First-principles data

formula  space group  method  shear modulus (Hill average) [GPa]  Young's modulus (Hill average) [GPa]  elastic constant C11 [GPa]  elastic constant C12 [GPa]  elastic constant C13 [GPa]  elastic constant C33 [GPa]
Ag2CuSn  P-6m2  PET-MAD-S 1.6 (machine-learned potential)  15.70  44.33  108.0  79.25  63.51  124.4